First-principles data

At the rev-vdW-DF2//r2SCAN+rVV10 level, the etch step (*O)3SiF + HF(g) + NH3(g) → (*O)2SiF2 + *OH + NH3(g) (HF breaking the Si-O back bond, with NH3 as the proton's relay) on α-quartz SiO2(10-10) with 7.6 vicinal silanols per 100 Å² (1.31 nm² surface cell) (remark: r2SCAN+rVV10 missed its lab check on barriers; a better way to the gas may need less; a higher saddle may lie on the way; a proton is already shared or passed in the adsorbed state; the reference surface relaxed to a lower form) shows an overall activation energy (maximum energy rise from any state to any later state, desorption included) of 2.26 eV.

According to ωB97M-V//r2SCAN+rVV10, the ligand transfer F* + Al(CH3)3 → CH3* + AlF(CH3)2, which hands CH3 to a top Hf atom (originally bonded to 5 F and 3 O) on fluorinated (-111)-oriented slab of monoclinic HfO2 with 18.3 × 10¹⁴ fluorine atoms per cm² (1.31 nm² surface cell) (remark: r2SCAN+rVV10 missed its lab check on barriers; a higher saddle may lie on the way; a more strongly bound state lies off this path; the starting site has a lower form; the surface is metastable, as it has a lower form) has an overall energy barrier, desorption included (largest energy rise from any state to any later state) of 1.39 eV.

At the rev-vdW-DF2 level, outward diffusion of F at the Si-terminated ZrSi2(021) surface (axes c < a < b, the most weakly bound atom of an adsorbed layer of 9.8 F atoms/nm² (6 per cell), with the others left on the surface, from its most stable site 2.58 to 5.16 Å deep to that up to 2.58 Å deep) (remark: not checked against measurements; a lower minimum on the inner side makes the barrier from there higher; the saddle leads to a state with another adatom moved) shows an overall barrier height excluding zero-point energy of 0.61 eV, a ΔZPE‡ of -0.02 eV and a preexponential factor A at 300 °C of 6e+12 s⁻¹.

According to rev-vdW-DF2//r2SCAN+rVV10, the ligand transfer F* + Sn(CH3)4 → CH3* + SnF(CH3)3, which hands CH3 to a top Hf atom (originally bonded to 6 F) on HfF4(100) (1.52 nm² cell) (remark: r2SCAN+rVV10 missed its lab check on barriers; a more strongly bound state lies off this path) has an overall energy barrier, desorption included (largest energy rise from any state to any later state) of 1.51 eV.

At the HSE06-D3(BJ)//r2SCAN+rVV10 level, the ligand transfer F* + GeCl4 → Cl* + GeFCl3, which hands Cl to a top Zn atom (originally bonded to 4 F and 1 O) on F-terminated wurtzite ZnO(10-10) with 11.9 F/nm² (1.34 nm² surface cell) (remark: r2SCAN+rVV10 missed its lab check on barriers; a more strongly bound state lies off this path; the surface is metastable, as it has a lower form) shows an overall energy barrier, desorption included (largest energy rise from any state to any later state) of 0.57 eV.

At the HSE06-D3(BJ)//r2SCAN+rVV10 level, the reaction O-H* + Sn(NMe2)4 → O-Sn(NMe2)3* + HNMe2 (first ligand exchange) on hydroxylated β-Ga2O3(010) facet with 5.8 terminal OH and 5.8 bridging OH per square nanometre (1.37 nm² supercell) (remark: r2SCAN+rVV10 missed its lab check on barriers; a lower path may exist; the path ends above the lowest product, and the step's own rise may be far lower) shows an overall activation energy (maximum energy increase from any state to any later state, including desorption) of 0.40 eV.

At the rev-vdW-DF2//r2SCAN+rVV10 level, the reaction SiCl3* + H* → SiCl2* + HCl(g) (elimination from an adsorbed fragment; the group's Cl leaves with the other site's H) at neighbouring atoms of two dimers in one row (Si-SiCl3 and Si-H) on hydrogen-passivated (2×1) reconstruction of the silicon (001) surface, outside the reaction site (2.36 nm² surface cell) (remark: not checked against measurements; a lower path may exist; the path ends above the lowest product, and the step's own rise may be far lower; the path's product lies well above the lowest) shows an overall activation energy, largest rise from any state to a later one, with desorption included of 3.33 eV.